Calculated properties

When bulk In2O3 (corundum (α), R-3c) is measured, the optical gap is 3.7 eV.
Task: estimate the HSE06@PBE result for a (0001)-oriented surface of corundum-type In2O3 (9.7 Å slab).
Answer: computed band-gap energy 2.80 eV